Calculated properties

[optB88-vdW//r2SCAN+rVV10] amorphous SiO2 with 4.1 OH/nm², reaction O-H* + HfCl4 → O-HfCl3* + HCl at a full inhibitor layer of tris(dimethylamino)(methyl)silane (bound by SiMe(NMe2)3 + H* → SiC5H15N2* + C2H7N; 1.4 per nm²), 1.45 nm² cell (remark: not checked against measurements; one patch of a glass that a learned potential made; the slab has a lower form): ΔE‡ relative to the separated reactants = -0.20 eV, activation barrier from the adsorbed state = 0.70 eV, E_TS(inhibited) − E_TS(uninhibited), each at its best site = 0.50 eV, ΔE, separated reactants → adsorbed products = -0.22 eV, ΔE_rxn (separated reactants → separated products) = 0.09 eV